Relaxed structures from a DFT study of Hf at the coincidence interface of Mo(110) with Ta-terminated WC-type TaN(0001)

They can include metastable forms and reference structures, such as a clean host or a free molecule. Learned potentials proposed many of the starting structures, and made any amorphous part.

A periodic cell (HfMo89N42Ta56), relaxed in r2SCAN with the first 43 atoms held:
188
Lattice="0 7.7175 0 -13.6428 0 0 -0.8689 -1.413 24.5561" pbc="T T T"
Mo -1.758 2.197 0.004
N -2.921 0.584 20.647
N -0.978 2.755 20.648
N -3.889 3.339 20.65
N -1.952 5.534 20.647
N -7.773 -1.166 20.66
N -10.701 -0.664 20.681
N -13.643 -0.034 20.654
N -5.828 1.098 20.654
N -8.746 1.564 20.668
N -11.68 2.104 20.679
N -6.8 3.826 20.656
N -9.723 4.302 20.677
N -12.662 4.89 20.669
N -4.857 6.083 20.653
Ta -3.247 -0.994 22.13
Ta -6.16 -0.54 22.134
Ta -9.056 -0.163 22.14
Ta -11.999 0.39 22.127
Ta -1.297 1.133 22.113
Ta -4.219 1.757 22.135
Ta -7.124 2.152 22.134
Ta -10.029 2.562 22.143
Ta -12.984 3.204 22.12
Ta -2.275 3.939 22.121
Ta -5.192 4.478 22.135
Ta -8.088 4.849 22.136
Ta -11.01 5.319 22.138
Ta -13.963 6.031 22.116
Mo -5.319 0.777 24.472
Mo -13.533 0.854 24.507
Mo -8.064 0.914 24.455
Mo -10.793 0.975 24.521
Mo -3.522 3.332 24.538
Mo -14.448 3.413 24.513
Mo -6.231 3.389 24.458
Mo -11.696 3.512 24.545
Mo -8.98 3.528 24.464
Mo -4.416 5.9 24.501
Mo -12.614 6.034 24.532
Mo -7.147 6.01 24.453
Mo -1.721 5.962 24.546
Mo -9.89 6.125 24.488
Mo -8.101 1.01 2.147
Mo -5.383 0.982 2.132
Mo -6.29 3.564 2.129
Mo -7.195 6.148 2.135
Mo -4.481 6.119 2.149
Mo -13.562 0.984 2.212
Mo -10.836 1.014 2.177
Mo -2.658 0.964 2.175
Mo -3.569 3.54 2.162
Mo -0.827 3.545 2.198
Mo -11.746 3.579 2.199
Mo -9.007 3.586 2.157
Mo -12.658 6.142 2.211
Mo -1.741 6.111 2.184
Mo -9.919 6.162 2.166
Mo -12.651 2.28 4.405
Mo -9.916 2.288 4.403
Mo -7.197 2.278 4.377
Mo -4.482 2.266 4.378
Mo -1.749 2.271 4.399
Mo -5.385 4.842 4.373
Mo -2.662 4.838 4.391
Mo -13.566 4.852 4.404
Mo -10.829 4.859 4.397
Mo -8.105 4.857 4.379
Mo -11.736 7.428 4.402
Mo -9.016 7.436 4.389
Mo -6.298 7.42 4.384
Mo -3.57 7.409 4.385
Mo -0.841 7.422 4.403
Mo -13.56 0.986 6.621
Mo -10.84 0.995 6.634
Mo -8.107 0.993 6.637
Mo -5.377 0.986 6.625
Mo -2.662 0.991 6.615
Mo -9.027 3.546 6.605
Mo -11.742 3.563 6.627
Mo -6.288 3.556 6.631
Mo -3.566 3.552 6.609
Mo -0.834 3.564 6.621
Mo -12.653 6.141 6.616
Mo -9.927 6.145 6.637
Mo -4.475 6.132 6.617
Mo -1.749 6.131 6.619
Mo -7.186 6.157 6.601
Mo -3.556 -0.314 8.84
Mo -0.838 -0.302 8.81
Mo -12.666 2.287 8.843
Mo -1.738 2.267 8.815
Mo -2.656 4.826 8.829
Mo -13.564 4.86 8.823
Mo -11.751 -0.268 8.864
Mo -6.291 -0.305 8.88
Mo -9.037 -0.243 8.897
Mo -7.173 2.229 8.896
Mo -4.469 2.244 8.854
Mo -9.919 2.286 8.884
Mo -5.331 4.825 8.86
Mo -10.883 4.873 8.868
Hf -8.105 4.852 8.903
Mo -2.664 0.93 11.032
Mo -3.564 3.464 11.04
Mo -5.347 0.883 11.108
Mo -13.572 0.999 11.068
Mo -8.098 1.004 11.143
Mo -10.854 1.102 11.098
Mo -6.264 3.483 11.133
Mo -0.842 3.553 11.083
Mo -11.746 3.661 11.063
Mo -4.46 6.024 11.067
Mo -1.753 6.101 11.062
Mo -12.655 6.198 11.055
Mo -9.932 6.234 11.129
Mo -9.039 3.609 11.173
Mo -7.165 6.12 11.175
Ta -6.165 -0.503 13.463
Ta -9.065 -0.129 13.464
Ta -11.993 0.369 13.462
Ta -1.3 1.099 13.479
Ta -4.225 1.773 13.463
Ta -7.132 2.192 13.468
Ta -10.028 2.581 13.455
Ta -12.981 3.165 13.471
Ta -2.275 3.915 13.48
Ta -5.194 4.505 13.464
Ta -8.099 4.89 13.468
Ta -11.007 5.321 13.458
Ta -13.966 5.989 13.477
Ta -3.252 6.716 13.469
N -10.7 -0.66 14.92
N -13.64 -0.054 14.931
N -2.926 0.582 14.947
N -5.829 1.114 14.946
N -8.745 1.58 14.938
N -11.68 2.096 14.916
N -0.977 2.741 14.943
N -3.893 3.344 14.95
N -6.8 3.843 14.944
N -9.723 4.314 14.929
N -12.658 4.871 14.919
N -1.954 5.526 14.947
N -4.86 6.092 14.947
N -7.775 6.569 14.943
Ta -6.163 -0.565 16.358
Ta -9.084 -0.064 16.356
Ta -12.009 0.479 16.352
Ta -1.292 1.081 16.357
Ta -4.216 1.658 16.358
Ta -7.136 2.175 16.358
Ta -10.06 2.681 16.353
Ta -12.983 3.249 16.353
Ta -2.267 3.852 16.359
Ta -5.19 4.409 16.359
Ta -8.11 4.913 16.358
Ta -11.035 5.434 16.352
Ta -13.959 6.023 16.354
Ta -3.242 6.617 16.358
N -10.708 -0.623 17.799
N -13.633 -0.04 17.796
N -2.915 0.549 17.798
N -5.835 1.086 17.8
N -8.758 1.594 17.801
N -11.682 2.139 17.797
N -0.965 2.733 17.797
N -3.889 3.307 17.799
N -6.809 3.827 17.801
N -9.734 4.341 17.8
N -12.658 4.906 17.797
N -1.94 5.503 17.797
N -4.862 6.059 17.8
N -7.783 6.568 17.801
Ta -3.241 -1.1 19.238
Ta -6.162 -0.572 19.241
Ta -9.085 -0.07 19.245
Ta -12.008 0.483 19.242
Ta -1.292 1.085 19.235
Ta -4.215 1.655 19.24
Ta -7.136 2.167 19.242
Ta -10.059 2.678 19.247
Ta -12.983 3.255 19.24
Ta -2.267 3.855 19.237
Ta -5.189 4.404 19.241
Ta -8.11 4.905 19.244
Ta -11.034 5.435 19.245
Ta -13.959 6.029 19.238

A periodic cell (HfMo89N42Ta56), relaxed in r2SCAN with the first 43 atoms held:
188
Lattice="0 7.7175 0 -13.6428 0 0 -0.8689 -1.413 24.5561" pbc="T T T"
Mo -1.758 2.197 0.004
N -2.921 0.584 20.647
N -0.978 2.755 20.648
N -3.889 3.339 20.65
N -1.952 5.534 20.647
N -7.773 -1.166 20.66
N -10.701 -0.664 20.681
N -13.643 -0.034 20.654
N -5.828 1.098 20.654
N -8.746 1.564 20.668
N -11.68 2.104 20.679
N -6.8 3.826 20.656
N -9.723 4.302 20.677
N -12.662 4.89 20.669
N -4.857 6.083 20.653
Ta -3.247 -0.994 22.13
Ta -6.16 -0.54 22.134
Ta -9.056 -0.163 22.14
Ta -11.999 0.39 22.127
Ta -1.297 1.133 22.113
Ta -4.219 1.757 22.135
Ta -7.124 2.152 22.134
Ta -10.029 2.562 22.143
Ta -12.984 3.204 22.12
Ta -2.275 3.939 22.121
Ta -5.192 4.478 22.135
Ta -8.088 4.849 22.136
Ta -11.01 5.319 22.138
Ta -13.963 6.031 22.116
Mo -5.319 0.777 24.472
Mo -13.533 0.854 24.507
Mo -8.064 0.914 24.455
Mo -10.793 0.975 24.521
Mo -3.522 3.332 24.538
Mo -14.448 3.413 24.513
Mo -6.231 3.389 24.458
Mo -11.696 3.512 24.545
Mo -8.98 3.528 24.464
Mo -4.416 5.9 24.501
Mo -12.614 6.034 24.532
Mo -7.147 6.01 24.453
Mo -1.721 5.962 24.546
Mo -9.89 6.125 24.488
Mo -8.101 1.012 2.144
Mo -5.384 0.982 2.134
Mo -6.29 3.566 2.131
Mo -7.195 6.149 2.137
Mo -4.478 6.12 2.145
Mo -13.561 0.985 2.212
Mo -10.832 1.015 2.182
Mo -2.656 0.965 2.174
Mo -3.572 3.542 2.165
Mo -0.826 3.546 2.198
Mo -11.748 3.582 2.196
Mo -9.007 3.588 2.155
Mo -12.656 6.143 2.212
Mo -1.74 6.111 2.185
Mo -9.92 6.162 2.164
Mo -12.649 2.282 4.404
Mo -9.922 2.293 4.393
Mo -7.201 2.284 4.374
Mo -4.476 2.267 4.374
Mo -1.75 2.273 4.399
Mo -5.391 4.846 4.383
Mo -2.659 4.84 4.392
Mo -13.567 4.853 4.404
Mo -10.825 4.86 4.401
Mo -8.11 4.864 4.383
Mo -11.735 7.428 4.405
Mo -9.01 7.437 4.397
Mo -6.292 7.421 4.374
Mo -3.57 7.41 4.382
Mo -0.835 7.422 4.403
Mo -13.559 0.996 6.623
Mo -10.833 0.997 6.635
Mo -8.12 0.973 6.603
Mo -5.381 0.982 6.624
Mo -2.656 0.986 6.606
Mo -11.742 3.576 6.625
Mo -9.02 3.572 6.638
Mo -6.28 3.582 6.597
Mo -3.567 3.565 6.611
Mo -0.83 3.562 6.621
Mo -12.646 6.137 6.626
Mo -9.931 6.143 6.64
Mo -7.201 6.137 6.634
Mo -4.469 6.133 6.615
Mo -1.747 6.14 6.617
Mo -3.554 -0.325 8.845
Mo -0.832 -0.289 8.81
Mo -12.651 2.301 8.845
Mo -4.422 2.252 8.846
Mo -1.746 2.267 8.814
Mo -2.642 4.84 8.828
Mo -13.573 4.86 8.824
Mo -11.747 -0.278 8.859
Mo -9.012 -0.288 8.896
Mo -6.268 -0.35 8.88
Mo -9.973 2.301 8.883
Hf -7.198 2.27 8.898
Mo -5.384 4.836 8.862
Mo -10.835 4.879 8.877
Mo -8.131 4.894 8.902
Mo -2.662 0.932 11.04
Mo -3.565 3.475 11.034
Mo -12.653 6.198 11.045
Mo -5.359 0.882 11.109
Mo -13.569 1.012 11.064
Mo -10.845 1.107 11.098
Mo -9.018 3.625 11.143
Mo -0.839 3.551 11.082
Mo -11.749 3.673 11.069
Mo -4.452 6.027 11.071
Mo -7.181 6.1 11.14
Mo -1.751 6.114 11.068
Mo -9.946 6.233 11.126
Mo -8.118 0.987 11.174
Mo -6.248 3.503 11.166
Ta -6.168 -0.504 13.467
Ta -9.06 -0.133 13.459
Ta -11.991 0.363 13.46
Ta -1.298 1.093 13.479
Ta -4.223 1.767 13.465
Ta -7.137 2.195 13.469
Ta -10.033 2.585 13.46
Ta -12.982 3.162 13.473
Ta -2.275 3.913 13.478
Ta -5.195 4.505 13.462
Ta -8.101 4.887 13.467
Ta -11.008 5.316 13.455
Ta -13.964 5.984 13.476
Ta -3.254 6.716 13.47
N -10.701 -0.663 14.92
N -13.639 -0.057 14.93
N -2.925 0.58 14.949
N -5.83 1.112 14.945
N -8.749 1.58 14.937
N -11.679 2.093 14.915
N -0.977 2.738 14.943
N -3.893 3.342 14.949
N -6.803 3.842 14.945
N -9.723 4.313 14.93
N -12.658 4.869 14.919
N -1.954 5.523 14.946
N -4.861 6.093 14.948
N -7.773 6.569 14.944
Ta -6.163 -0.565 16.359
Ta -9.085 -0.065 16.355
Ta -12.009 0.477 16.351
Ta -1.292 1.079 16.357
Ta -4.216 1.657 16.358
Ta -7.137 2.174 16.358
Ta -10.06 2.68 16.354
Ta -12.983 3.247 16.353
Ta -2.268 3.851 16.359
Ta -5.19 4.408 16.359
Ta -8.11 4.913 16.358
Ta -11.035 5.433 16.352
Ta -13.959 6.021 16.354
Ta -3.242 6.616 16.359
N -10.708 -0.623 17.798
N -13.633 -0.041 17.795
N -2.915 0.549 17.798
N -5.835 1.085 17.801
N -8.759 1.593 17.801
N -11.683 2.138 17.797
N -0.965 2.732 17.797
N -3.889 3.307 17.799
N -6.809 3.827 17.801
N -9.734 4.34 17.8
N -12.658 4.905 17.796
N -1.94 5.502 17.797
N -4.862 6.058 17.8
N -7.784 6.568 17.801
Ta -3.242 -1.101 19.238
Ta -6.162 -0.572 19.242
Ta -9.085 -0.071 19.245
Ta -12.008 0.482 19.242
Ta -1.292 1.085 19.235
Ta -4.215 1.655 19.24
Ta -7.136 2.167 19.242
Ta -10.059 2.678 19.247
Ta -12.983 3.254 19.24
Ta -2.267 3.854 19.237
Ta -5.189 4.403 19.241
Ta -8.11 4.905 19.244
Ta -11.034 5.434 19.245
Ta -13.959 6.029 19.238

A periodic cell (HfMo89N42Ta56), relaxed in r2SCAN with the first 43 atoms held:
188
Lattice="0 7.7175 0 -13.6428 0 0 -0.8689 -1.413 24.5561" pbc="T T T"
Mo -1.758 2.197 0.004
N -2.921 0.584 20.647
N -0.978 2.755 20.648
N -3.889 3.339 20.65
N -1.952 5.534 20.647
N -7.773 -1.166 20.66
N -10.701 -0.664 20.681
N -13.643 -0.034 20.654
N -5.828 1.098 20.654
N -8.746 1.564 20.668
N -11.68 2.104 20.679
N -6.8 3.826 20.656
N -9.723 4.302 20.677
N -12.662 4.89 20.669
N -4.857 6.083 20.653
Ta -3.247 -0.994 22.13
Ta -6.16 -0.54 22.134
Ta -9.056 -0.163 22.14
Ta -11.999 0.39 22.127
Ta -1.297 1.133 22.113
Ta -4.219 1.757 22.135
Ta -7.124 2.152 22.134
Ta -10.029 2.562 22.143
Ta -12.984 3.204 22.12
Ta -2.275 3.939 22.121
Ta -5.192 4.478 22.135
Ta -8.088 4.849 22.136
Ta -11.01 5.319 22.138
Ta -13.963 6.031 22.116
Mo -5.319 0.777 24.472
Mo -13.533 0.854 24.507
Mo -8.064 0.914 24.455
Mo -10.793 0.975 24.521
Mo -3.522 3.332 24.538
Mo -14.448 3.413 24.513
Mo -6.231 3.389 24.458
Mo -11.696 3.512 24.545
Mo -8.98 3.528 24.464
Mo -4.416 5.9 24.501
Mo -12.614 6.034 24.532
Mo -7.147 6.01 24.453
Mo -1.721 5.962 24.546
Mo -9.89 6.125 24.488
Mo -8.101 1.009 2.145
Mo -5.387 0.981 2.136
Mo -6.288 3.564 2.127
Mo -7.195 6.147 2.133
Mo -4.478 6.118 2.146
Mo -13.564 0.983 2.211
Mo -10.835 1.014 2.179
Mo -2.659 0.964 2.175
Mo -3.572 3.538 2.163
Mo -0.828 3.544 2.199
Mo -11.749 3.578 2.194
Mo -9.007 3.585 2.16
Mo -12.655 6.14 2.214
Mo -1.742 6.109 2.184
Mo -9.919 6.159 2.168
Mo -12.652 2.28 4.402
Mo -9.922 2.288 4.394
Mo -7.202 2.276 4.387
Mo -4.481 2.266 4.381
Mo -1.754 2.272 4.398
Mo -13.569 4.85 4.405
Mo -5.391 4.842 4.377
Mo -2.661 4.837 4.39
Mo -10.824 4.855 4.407
Mo -8.1 4.851 4.381
Mo -11.74 7.426 4.398
Mo -9.011 7.429 4.386
Mo -6.292 7.417 4.373
Mo -3.573 7.408 4.384
Mo -0.84 7.421 4.404
Mo -13.567 0.991 6.612
Mo -10.835 0.999 6.632
Mo -8.092 1.013 6.602
Mo -5.383 0.984 6.626
Mo -2.663 0.982 6.617
Mo -11.749 3.561 6.625
Mo -9.013 3.566 6.638
Mo -6.284 3.559 6.632
Mo -3.572 3.557 6.616
Mo -0.835 3.555 6.619
Mo -12.652 6.129 6.619
Mo -9.935 6.118 6.604
Mo -7.195 6.13 6.635
Mo -4.475 6.119 6.614
Mo -1.753 6.133 6.618
Mo -3.571 -0.328 8.841
Mo -0.829 -0.301 8.809
Mo -12.668 2.297 8.847
Mo -4.471 2.255 8.849
Mo -1.744 2.254 8.816
Mo -13.579 4.847 8.822
Mo -2.648 4.826 8.829
Mo -11.799 -0.274 8.856
Hf -9.013 -0.286 8.898
Mo -6.238 -0.318 8.877
Mo -9.943 2.334 8.883
Mo -7.197 2.275 8.894
Mo -8.079 4.81 8.9
Mo -5.378 4.818 8.867
Mo -10.83 4.858 8.87
Mo -2.668 0.92 11.027
Mo -3.568 3.465 11.033
Mo -12.654 6.188 11.048
Mo -5.356 0.883 11.104
Mo -13.575 0.997 11.08
Mo -10.838 1.101 11.098
Mo -6.254 3.484 11.131
Mo -0.844 3.539 11.085
Mo -9.017 3.625 11.14
Mo -11.754 3.656 11.065
Mo -4.457 6.014 11.072
Mo -7.177 6.098 11.141
Mo -1.756 6.103 11.061
Mo -8.086 1.025 11.174
Mo -9.958 6.222 11.162
Ta -6.165 -0.503 13.466
Ta -9.062 -0.126 13.465
Ta -11.991 0.371 13.462
Ta -1.302 1.102 13.479
Ta -4.222 1.772 13.461
Ta -7.13 2.192 13.464
Ta -10.033 2.584 13.458
Ta -12.985 3.171 13.473
Ta -2.276 3.919 13.478
Ta -5.196 4.509 13.461
Ta -8.093 4.886 13.466
Ta -11.002 5.315 13.454
Ta -13.966 5.991 13.474
Ta -3.252 6.719 13.469
N -10.7 -0.659 14.919
N -13.64 -0.052 14.931
N -2.926 0.584 14.948
N -5.829 1.113 14.944
N -8.748 1.58 14.937
N -11.679 2.098 14.915
N -0.978 2.743 14.944
N -3.894 3.344 14.948
N -6.8 3.844 14.945
N -9.72 4.314 14.929
N -12.659 4.874 14.919
N -1.953 5.528 14.946
N -4.86 6.093 14.947
N -7.773 6.569 14.941
Ta -6.162 -0.564 16.358
Ta -9.085 -0.064 16.356
Ta -12.009 0.48 16.351
Ta -1.292 1.082 16.356
Ta -4.216 1.659 16.357
Ta -7.136 2.176 16.357
Ta -10.059 2.682 16.353
Ta -12.983 3.25 16.353
Ta -2.268 3.854 16.358
Ta -5.189 4.409 16.358
Ta -8.109 4.914 16.357
Ta -11.034 5.435 16.351
Ta -13.959 6.025 16.353
Ta -3.242 6.619 16.358
N -10.708 -0.622 17.798
N -13.633 -0.039 17.795
N -2.915 0.55 17.797
N -5.835 1.087 17.8
N -8.758 1.594 17.801
N -11.682 2.14 17.797
N -0.965 2.734 17.797
N -3.889 3.308 17.799
N -6.809 3.828 17.8
N -9.733 4.341 17.8
N -12.658 4.907 17.796
N -1.94 5.504 17.797
N -4.862 6.059 17.799
N -7.783 6.569 17.801
Ta -3.241 -1.1 19.238
Ta -6.162 -0.571 19.241
Ta -9.085 -0.07 19.245
Ta -12.008 0.483 19.242
Ta -1.292 1.086 19.235
Ta -4.215 1.656 19.24
Ta -7.135 2.167 19.242
Ta -10.059 2.678 19.246
Ta -12.983 3.255 19.24
Ta -2.267 3.855 19.237
Ta -5.189 4.404 19.241
Ta -8.11 4.906 19.244
Ta -11.034 5.435 19.245
Ta -13.959 6.03 19.238

A periodic cell (HfMo89N42Ta56), relaxed in r2SCAN with the first 43 atoms held:
188
Lattice="0 7.7175 0 -13.6428 0 0 -0.8689 -1.413 24.5561" pbc="T T T"
Mo -1.758 2.197 0.004
N -2.921 0.584 20.647
N -0.978 2.755 20.648
N -3.889 3.339 20.65
N -1.952 5.534 20.647
N -7.773 -1.166 20.66
N -10.701 -0.664 20.681
N -13.643 -0.034 20.654
N -5.828 1.098 20.654
N -8.746 1.564 20.668
N -11.68 2.104 20.679
N -6.8 3.826 20.656
N -9.723 4.302 20.677
N -12.662 4.89 20.669
N -4.857 6.083 20.653
Ta -3.247 -0.994 22.13
Ta -6.16 -0.54 22.134
Ta -9.056 -0.163 22.14
Ta -11.999 0.39 22.127
Ta -1.297 1.133 22.113
Ta -4.219 1.757 22.135
Ta -7.124 2.152 22.134
Ta -10.029 2.562 22.143
Ta -12.984 3.204 22.12
Ta -2.275 3.939 22.121
Ta -5.192 4.478 22.135
Ta -8.088 4.849 22.136
Ta -11.01 5.319 22.138
Ta -13.963 6.031 22.116
Mo -5.319 0.777 24.472
Mo -13.533 0.854 24.507
Mo -8.064 0.914 24.455
Mo -10.793 0.975 24.521
Mo -3.522 3.332 24.538
Mo -14.448 3.413 24.513
Mo -6.231 3.389 24.458
Mo -11.696 3.512 24.545
Mo -8.98 3.528 24.464
Mo -4.416 5.9 24.501
Mo -12.614 6.034 24.532
Mo -7.147 6.01 24.453
Mo -1.721 5.962 24.546
Mo -9.89 6.125 24.488
Mo -8.101 1.012 2.143
Mo -5.384 0.982 2.136
Mo -6.29 3.565 2.133
Mo -7.195 6.149 2.135
Mo -4.479 6.118 2.147
Mo -13.56 0.985 2.212
Mo -10.835 1.016 2.178
Mo -2.659 0.965 2.177
Mo -3.569 3.541 2.161
Mo -0.826 3.545 2.198
Mo -11.746 3.581 2.197
Mo -9.009 3.587 2.153
Mo -12.654 6.142 2.212
Mo -1.738 6.111 2.183
Mo -9.917 6.161 2.169
Mo -12.649 2.281 4.403
Mo -9.917 2.291 4.398
Mo -7.206 2.288 4.378
Mo -4.482 2.268 4.384
Mo -1.747 2.272 4.4
Mo -5.385 4.844 4.374
Mo -2.659 4.838 4.39
Mo -13.562 4.85 4.403
Mo -10.824 4.858 4.405
Mo -8.104 4.862 4.391
Mo -11.733 7.428 4.403
Mo -9.015 7.439 4.388
Mo -6.296 7.425 4.372
Mo -3.565 7.408 4.379
Mo -0.836 7.421 4.403
Mo -13.554 0.989 6.623
Mo -10.833 1.006 6.633
Mo -8.113 0.996 6.638
Mo -5.372 1.006 6.591
Mo -2.656 0.995 6.609
Mo -11.736 3.568 6.633
Mo -9.022 3.566 6.641
Mo -6.294 3.559 6.63
Mo -3.56 3.563 6.609
Mo -0.828 3.567 6.62
Mo -12.644 6.142 6.627
Mo -9.924 6.14 6.64
Mo -7.214 6.113 6.6
Mo -4.473 6.126 6.616
Mo -1.739 6.13 6.608
Mo -3.508 -0.322 8.838
Mo -0.839 -0.294 8.809
Mo -12.659 2.296 8.845
Mo -4.473 2.258 8.849
Mo -1.731 2.276 8.814
Mo -2.639 4.824 8.834
Mo -13.565 4.867 8.825
Mo -11.733 -0.27 8.861
Mo -9.064 -0.277 8.894
Hf -6.29 -0.313 8.885
Mo -9.925 2.301 8.89
Mo -7.223 2.308 8.899
Mo -8.104 4.845 8.902
Mo -5.361 4.785 8.863
Mo -10.83 4.864 8.872
Mo -2.659 0.933 11.033
Mo -3.556 3.472 11.04
Mo -12.647 6.201 11.041
Mo -5.336 0.895 11.147
Mo -13.566 1.003 11.063
Mo -8.101 1.002 11.145
Mo -10.848 1.112 11.101
Mo -6.265 3.481 11.131
Mo -9.029 3.618 11.14
Mo -0.837 3.556 11.087
Mo -11.744 3.664 11.061
Mo -4.463 6.02 11.072
Mo -1.744 6.109 11.074
Mo -9.935 6.232 11.125
Mo -7.197 6.078 11.17
Ta -6.173 -0.501 13.468
Ta -9.065 -0.128 13.463
Ta -11.993 0.364 13.461
Ta -1.299 1.097 13.477
Ta -4.224 1.771 13.464
Ta -7.139 2.192 13.468
Ta -10.033 2.581 13.456
Ta -12.983 3.163 13.472
Ta -2.276 3.915 13.481
Ta -5.199 4.503 13.465
Ta -8.097 4.884 13.463
Ta -11.008 5.315 13.453
Ta -13.964 5.984 13.476
Ta -3.254 6.715 13.469
N -10.701 -0.664 14.92
N -13.641 -0.056 14.93
N -2.926 0.58 14.948
N -5.832 1.112 14.946
N -8.749 1.579 14.938
N -11.679 2.094 14.915
N -0.977 2.739 14.943
N -6.801 3.842 14.946
N -9.725 4.312 14.929
N -12.658 4.87 14.919
N -1.953 5.525 14.948
N -4.862 6.092 14.947
N -7.776 6.569 14.943
N -3.894 3.344 14.951
Ta -6.164 -0.565 16.359
Ta -9.086 -0.066 16.356
Ta -12.01 0.477 16.351
Ta -1.293 1.08 16.356
Ta -4.217 1.657 16.359
Ta -7.137 2.175 16.359
Ta -10.06 2.68 16.354
Ta -12.984 3.247 16.353
Ta -2.268 3.851 16.36
Ta -5.191 4.408 16.359
Ta -8.111 4.912 16.357
Ta -11.035 5.433 16.351
Ta -13.959 6.022 16.354
Ta -3.243 6.617 16.358
N -10.709 -0.624 17.799
N -13.633 -0.041 17.795
N -2.915 0.549 17.798
N -5.836 1.085 17.8
N -8.759 1.593 17.801
N -11.683 2.138 17.797
N -0.965 2.732 17.797
N -3.89 3.307 17.799
N -6.81 3.827 17.801
N -9.734 4.34 17.8
N -12.658 4.906 17.796
N -1.94 5.502 17.797
N -4.863 6.058 17.8
N -7.784 6.567 17.801
Ta -3.242 -1.1 19.238
Ta -6.162 -0.572 19.242
Ta -9.085 -0.071 19.245
Ta -12.008 0.482 19.242
Ta -1.292 1.085 19.235
Ta -4.216 1.655 19.24
Ta -7.136 2.167 19.242
Ta -10.06 2.678 19.247
Ta -12.983 3.254 19.24
Ta -2.267 3.854 19.237
Ta -5.189 4.403 19.241
Ta -8.11 4.905 19.244
Ta -11.035 5.434 19.245
Ta -13.959 6.029 19.238
